First-principles data

| compound | method | remark | adhesion energy [meV Å⁻²] | interlayer distance [Å] | interlayer dipole step [eV] |
|---|---|---|---|---|---|
| CdPSe3/WSTe vdW heterojunction | r2SCAN+rVV10 | - | 15.2 | 3.76 | 0.0290 |
| WTe2/BiITe vdW heterojunction | r2SCAN+rVV10 | unreliable, as it has next to no gap | 14.2 | 3.77 | -0.0531 |
| SnSe2 on Mo0.5W0.5Te2 | r2SCAN+rVV10 | unreliable, as it has next to no gap | 15.4 | 3.66 | 0.354 |
| CaI2 on SnS2 | r2SCAN+rVV10 | - | 9.40 | 3.65 | -0.0468 |